Within DFT-r2SCAN, an In atom (bonded to 5 O; 3.77 Å from the defect) at interstitial H (charge +1; as a hydroxyl; nearest metals Ga at 2.5 Å, In at 2.5 Å, Ga at 2.8 Å, Zn at 2.9 Å and In at 2.9 Å) in amorphous 2:1:3 indium-gallium-zinc oxide (remark: such values missed their lab check, which had only other elements; a learned potential made the glass) is found to have a nuclear quadrupole interaction constant C_Q(¹¹⁵In) of -141 MHz and an EFG tensor asymmetry of 0.35.